Calculated properties

compound & space group & case & theory & frequency of the lowest Γ-point optical mode (negative values denote imaginary frequencies) [cm-1] \\
\hline
PbSiGe$_{2}$ & Pmm2, No. 25 & - & PBEsol & 51.16 \\
1T-TiS$_{2}$ & - & (0001)-plane biaxial strain: +1% & r2SCAN+rVV10 & 129.3 \\
GdGa$_{3}$O$_{6}$ & R3, No. 146 & - & SevenNet-l3i5 (machine-learned potential) & 124.2 \\
LiPdSn$_{2}$ & Fm$\bar{3}$m, No. 225 & lattice parameters set to LiPdGa$_{2}$ values & PBEsol & 176.0 \\
A-La$_{2}$O$_{3}$ & - & (0001)-plane biaxial strain: -2.4% & PBE & 98.40 \\
HfO2 & P42/nmc & +2% uniaxial strain along [001], other dimensions held & PET-OMAD-S (machine-learned potential) & 64.61 \\
MoCu$_{5}$ & Cm, No. 8 & - & PET-OMat-S (machine-learned potential) & 76.27 \\
ThB$_{6}$ & Pm$\bar{3}$m, No. 221 & - & PBEsol & 182.2 \\